Simulation summary

With r2SCAN+SOC, we obtain for a neutral germanium-site vacancy (site 1 of 3) in Sr2Ir3AgGe4 (strontium iridium silver germanide) (No. 21) (supercell size: 30 atoms) a N(E) within ~0.4 eV of EF of 0.554 states/eV per atom.
Calculations on the (100) surface of RbKSb2S4 (C2) (19.0 Å film) with r²SCAN yield a γ_surf of 0.3 J m⁻².
With GAM, we obtain for bismuth incorporated on the indium sublattice (11-fold site) in Ni-In compound Ni2In3 (No. 164) (1-in-18 replacement) (remark: doubtful: the average over energy may be far from the value at the Fermi level itself, and can even change the other way) a N(E) within ~0.4 eV of EF of 0.350 states/eV per atom.
Calculations on Cs2UBr6 (cesium uranium bromide) (No. 225) with r²SCAN yield a magnetization M of 0.2 Bohr magnetons per atom.
With PBEsol, we obtain for the (100) surface of KNa4I5 (Immm) (9.2 Å film) a computed min. direct gap of 3.282 eV.
With r²SCAN, we obtain for cadmium incorporated on the gallium sublattice in ordered CaIn0.5Ga0.5N (No. 99) (1-in-4 replacement) (remark: doubtful) a substitution energy E_sub of 1.1 eV.
Calculations on gold incorporated on the copper sublattice in Pd2CuAs (palladium copper arsenide) (No. 225) (1-in-8 replacement) with PBEsol yield a N(E) within ~0.4 eV of EF of 0.424 states/eV per atom.
Calculations on a neutral Pd interstitial in Y3RhPd2InSn2 (Cm) (27-atom cell, from the pure elements) with PBEsol yield an energy of formation of 1.5 eV.
With LDA, we obtain for a nanosheet of Sb3Se4 (No. 12) (layer count 1) a work function φ of 4.6 eV.
Calculations on SrMgIn3 (I-4m2) with optB86b-vdW yield a N(E) within ~0.2 eV of EF of 0.273 states/eV per atom.
With HSEsol, we obtain for a thin (100)-oriented layer of CsBi2F7 (cesium bismuth fluoride) (thickness: approx. 7 Å, indexing: ordered cell, substitution: Br for outermost F) an ionization energy of 7.9 eV.
Calculations on a nanosheet of IrSnS4 (iridium tin sulfide) (No. 12) (2 layers thick) with r2SCAN+SOC yield a work function φ of 6.4 eV.
With HSE06, we obtain for the (100) surface of InAl4N5 (I-4) (7.1 Å film) an ionization energy of 6.5 eV.
With LDA, we obtain for a neutral vanadium-site vacancy in TiVO4 (titanium vanadium oxide) (No. 30) (supercell size: 24 atoms) a N(E) within ~0.4 eV of EF of 0.267 states/eV per atom, a spin polarization P close to the Fermi level of -29.49 %, a total magnetization of the cell of 0.989 μ_B and a largest local magnetic moment (spin contribution) of 0.386 μ_B.
With r²SCAN, we obtain for a (11-20) slab of ordered Hf0.5Zr0.5Sb0.5As0.5 (No. 164) (3.9 Å thick film) a mean NN distance of 2.681 Å, a separation of the film's two opposite outermost atomic planes of 3.193 Å and a min. internuclear distance of 2.619 Å.
With WC, we obtain for the Sc-Pd-Au-Ga compound Sc4PdAu2Ga (No. 166) a N(E) within ~0.4 eV of EF of 0.765 states/eV per atom.
Calculations on AsNF2 (No. 36) with HSE06+D3 yield a computed band gap of 5.0 eV.
Calculations on the Ru-Co-Ni-Al compound Ru2CoNi2Al5 (No. 99) with PBEsol yield a lowest optical phonon frequency at Γ (imaginary shown as negative) of 87.35 cm⁻¹.
Calculations on tetragonal BiOCl with LDA (remark: doubtful: it includes the strain energy of another functional's geometry) yield an E_form of -1.5 eV/atom. In the lab, it shows a formation enthalpy of -369 kJ/mol (tetragonal).
Calculations on the (11-20) surface of ZrNiSi (P63mc) (6.0 Å film) with PBEsol (remark: doubtful: the cells may differ in a second way, such as a distortion that only some of them made, so their differences needn't come from the stated change) yield a γ_surf of 2.3 J m⁻².
With LDA, we obtain for BaInGa2Ge (barium indium gallium germanide) (No. 5) (remark: doubtful: it includes the strain energy of another functional's geometry) an E_form of -0.4 eV/atom.
With HSE12s, we obtain for the Ca-Ag compound Ca3Ag2 (No. 127) a N(E) within ~0.2 eV of EF of 0.672 states/eV per atom.
With PBEsol, we obtain for a neutral palladium-site vacancy (site 1 of 3) in Pd-Sn compound Pd5Sn (No. 65) (supercell size: 36 atoms) a N(E) within ~0.4 eV of EF of 0.726 states/eV per atom.
Calculations on a neutral nitrogen-site vacancy (site 3 of 5) in Nb6WC2N5 (No. 1) (supercell size: 28 atoms) with LDA yield a N(E) within ~0.4 eV of EF of 0.304 states/eV per atom.